potassium tetrabromoindate [#52] by HSE06 -> computed least direct gap 4.20 eV, density 3.39 g/cm³, energy above competing phases -34 meV/atom
BaSr2AlO4F [I4/mcm] by Boltzmann equation in r2SCAN -> mean lattice thermal conductivity at 300 K by the Boltzmann equation in r2SCAN 3.45 W/(m K), lattice thermal conductivity in its worst direction at 300 K by the Boltzmann equation in r2SCAN 3.42 W/(m K), ratio of the best direction's lattice thermal conductivity to the worst's at 300 K by the Boltzmann equation in r2SCAN 1.03, mean width of the phonons, as a share of their frequency, at 300 K by the Boltzmann equation in r2SCAN 2.11 %, share of the lattice thermal conductivity that is tunnelling between modes at 300 K by the Boltzmann equation in r2SCAN 9.39 %
ScV2O6 [#8] by r2SCANh -> computed least direct gap 1.40 eV, density 3.38 g/cm³, energy above competing phases 54 meV/atom
Cd2AsI [#33] by r2SCAN -> bulk modulus 30 GPa
TlPd2Te3 [#164] by Boltzmann equation in r2SCAN+rVV10 -> share of the lattice thermal conductivity that is tunnelling between modes in r2SCAN at 300 K 5.60 %, mean width of the phonons, as a share of their frequency, in r2SCAN at 300 K 1.7 %
NaMn3Cl8 [C2/m] by r2SCANh -> energy of formation -1.7 eV per atom
Ag5I4Cl [#160] by r2SCAN -> volume 34 Å³ per atom
Tl3NbSe4 [I-43m] by strained cells' levels (r2SCAN, without spin-orbit coupling) -> electrons' deformation potential 0.9 eV
HfAg [P4/nmm] by r2SCAN -> net moment 0.0 μB per atom
Ag2BeSiTe4 [#82] by HSE06 -> net moment 0.0 μB per atom
Ti3Sn7O20 [#65] by r2SCAN -> volume 12 Å³ per atom
BaSrLaBiO6 [P-1] by HSE06 -> computed band gap 3.6 eV
SrMnSeO6 [#149] by r2SCAN+U -> energy of formation -1.8 eV per atom
Cu2Ga2Se3S [#5] by HSE06 -> volume 21 Å³ per atom
Cu5S4 [#121] by r2SCAN -> product of λ and the phonons' mean square energy in r2SCAN, with any correction for spin-orbit coupling 157 meV², logarithmic mean energy of the phonons that couple 15.8 meV
MnNi4 [I4/m] by r2SCAN -> energy of formation -0.1 eV per atom
LaZrSbO6 [#149] by r2SCAN -> hydrostatic piezoelectric coefficient 0.0 pC/N, largest piezoelectric shear coefficient 5.4 pC/N, largest coupling of a shear thickness vibration 0.7 %
HoPt4 [Imma], (001) surface by r2SCAN -> surface energy 1.9 J/m²
ilmenite-type magnesium metastannate (10-17) by r2SCAN -> surface energy 1.2 J/m²
Ti3MnCo4 (01-15) [#166] by r2SCAN -> surface energy 2.6 J/m²
CsDyCdTe3 (010) [#63] by r2SCAN (remark: 4f levels left out) -> ionization potential 2.9 eV
Er2Mn2C3 [C2/m] by r2SCAN -> density 8.77 g/cm³, energy above competing phases 23 meV/atom, states at Fermi level 0.34 per eV per atom
K3AuTe (001) [#62] by r2SCAN -> surface energy 0.2 J/m²
NaAlSi2N4 [I-4] by r2SCAN -> volume 10 Å³ per atom